Calculated properties

junction between In0.125Al0.625Ga0.25N and Al0.375Ga0.625N, (0001) orientation, at the in-plane lattice constant of GaN
functional: HSE06 with spin–orbit coupling
remark: this method failed a lab check: barrier for holes
valence band offset ΔEv (positive if lower in the second layer): -0.017 eV